Computed values

crystal  symmetry  case  functional  remark  result
zincblende GaAs  F-43m, no. 216  Cu interstitial (Cuᵢ), energetically preferred configuration in each charge state  r2SCAN meta-GGA  -  elastic dipole P at charge +1, Fermi level at the valence band maximum, with Pij = P δij (positive for expansion of the host) 4.4 eV
Rh on free-standing 1L h-BN with a single-ring hexavacancy  -  relaxed adsorption geometry  r2SCAN+rVV10  this method missed its lab check  normal distance to the central plane of the 2D layer 0.01 angstrom
AlN  P6₃mc, no. 186  ordered substitutional alloy with In occupying 1/8 of the Al sites, WZ structure, P3m1 Al₇InN₈ cell, charge state q = 0, tension ∥ [0001], other σij = 0  r2SCAN meta-GGA  -  transverse strain along [2-1-10] at 1% tensile strain -0.2 %; transverse strain along [2-1-10] at 2.5% tensile strain -0.5 %; transverse strain along [2-1-10] at 5% tensile strain -0.9 %; transverse strain along [2-1-10] at 7.5% tensile strain -1.2 %; transverse strain along [2-1-10] at 10% tensile strain -1.3 %; transverse strain along [2-1-10] at 12.5% tensile strain -1.5 %
Y₃In₅  Cmcm, no. 63  r2SCAN-optimized geometry with lattice parameters b < a < c  GGA-PBEsol  -  mean Fermi velocity vF 4.57 ×10⁵ m/s
bare amorphous InGaZnO4  -  etch step Br2(g) → Br (on 1 In and 1 Zn) + Br (on 1 O) (Br2 breaking its Br-Br bond), 1.16 nm² cell  transition-state theory on rev-vdW-DF2//r2SCAN+rVV10  not checked against measurements; a lower path may exist; one patch of a glass that a learned potential made  log10 of the rate constant of crossing the barrier in s⁻¹ (from an intermediate, 25 °C) 6.8; log10 of the rate constant of crossing the barrier in s⁻¹ (from an intermediate, 250 °C) 9.2; log10 of the rate constant of crossing the barrier in s⁻¹ (from an intermediate, 600 °C) 10.4
N₂O adsorbed on CO-precovered Ru(0001) with 7.9 CO per nm²  -  surface cell area 1.02 nm²  rev-vdW-DF2  this method missed its lab check on clean surfaces  adsorbate binding energy (negative = attractive) -0.89 eV
SrNbO3  Pnma  r2SCAN structure, axes a < c < b  HSE06 hybrid DFT  -  (ρ₀λ)_a, constant mean free path 14.7 ×10⁻¹⁶ Ω m²; ρλ along the b axis at constant λ 15.0 ×10⁻¹⁶ Ω m²; (ρ₀λ)_c, constant mean free path 14.9 ×10⁻¹⁶ Ω m²; ρλ (constant λ, from direction-averaged σ) 14.9 ×10⁻¹⁶ Ω m²
α-quartz SiO2(0001) with 9.7 geminal silanols per nm²  -  etch step (*O)2SiF2 + CHF3(g) → (*O)SiF3 + *OCHF2 (CHF3 breaking the Si-O back bond), 1.44 nm² cell  rev-vdW-DF2//r2SCAN+rVV10  not checked against measurements  ΔE_ads prior to reaction (< 0 when bound) -0.30 eV; product energy relative to the separated reactants 1.62 eV; E(product) − E(separated reactants) at the best site found 0.96 eV
amorphous Ga2O3  -  Ga atom (bonded to 5 O; 3.46 Å from the defect) at interstitial H (charge -1; as a hydroxyl; nearest metals Ga at 2.4 Å, Ga at 2.5 Å, Ga at 2.5 Å, Ga at 2.6 Å and Ga at 2.7 Å)  LAK on r2SCAN geometries  such values missed their lab check; a learned potential made the glass; metals trap two of the electrons, and in HSE06 such forms are almost never as stable as charge +1; includes a lasting rearrangement of the glass  gallium-71 quadrupolar coupling C_Q 16.7 MHz
amorphous indium gallium zinc oxide with an atomic ratio of In:Ga:Zn = 4:2:3  -  In atom (with a share of the trapped electrons; neighbours O at 2.16, 2.18, 2.25 and 2.38 Å; nearest metal Zn at 2.70 Å; 5.1 Å from the defect) at interstitial H (charge -1; as a hydroxyl; nearest metals In at 2.4 Å, In at 2.5 Å, Ga at 2.9 Å, Ga at 2.9 Å and In at 3.1 Å)  r2SCAN meta-GGA  a learned potential made the glass; it may ionize in a larger cell; metals trap two of the electrons, and in HSE06 such forms are almost never as stable as charge +1; includes a lasting rearrangement of the glass  number of s electrons gained within the atom's sphere on introducing the defect 0.18
parallel bilayer of PtS2 on H-MoTe2 with its upper layer shifted 5/6 of the cell's long diagonal from AbA AbC stacking  -  sites lettered from the bottom, anions in capitals, strained to a common lattice, AbA BcA is at 1/3  r2SCAN+rVV10  not checked against measurements  stacking energy referenced to AbA BcA 70.36 meV per unit cell; interlayer spacing d (between the facing atomic planes) 3.675 angstrom; electrostatic potential of the top vacuum region relative to the bottom one -163.8 mV
gas-phase dissociative electron attachment e⁻ + AlMe(iPr) → AlMe + iPr⁻  -  -  PBE0-D3(BJ)//ωB97X-D3(BJ)  not checked against measurements  minimum energy thermochemically required for the reaction at 0 K 1.88 eV
Si-terminated TaSi₂(10-12) with one Ta atom 0.8 Å below the surface replaced by As  -  As shifts off the site during geometry optimization  rev-vdW-DF2  this method missed its lab check on pure metals  E_subst for As replacing Ta, with μ(As) = E(AsH₃, gas) − (3/2)E(H₂, gas) and μ(Ta) = E(solid Ta) per atom 0.69 eV
bare monoclinic ZrO2(-111)  -  surface O atom (bonded to 3 Zr, and to Mo of the adsorbate; 1.2 Å below the adsorbate-free surface's top heavy atom) beside the adsorbed product of the step MoO2Cl2 → MoO2Cl* + Cl*, coverage 0.75 per nm²  PBEsol ΔSCF on r2SCAN+rVV10 geometries  its lab check passed, but had no case like this; the product may have lower forms  O 1s core-level binding energy (CLBE, from the surface's pre-adsorption vacuum level, aligned to one measured peak) 535.45 eV; O 1s core-level shift with respect to the substrate line 0.11 eV
rutile GeO₂  -  Ti at the Ge position (TiGe), total magnetic moment 0 μB for q = 0 and 1 μB for q = -1  r2SCAN meta-GGA  one charge would lose its carrier to a band; from an extrapolated curve; such values missed their lab check  reorganization energy in charge state -1, from the optimized geometry of charge state 0 0.60 eV; HR factor, q = -1, starting at the q = 0 geometry 8.3
the gas-phase dissociative ionization e⁻ + BMeI → BI⁺ + CH3 + 2 e⁻  -  -  r2SCAN-D4//ωB97X-D3(BJ)  not checked against measurements  minimum energy thermochemically required for the reaction at 0 K 12.08 eV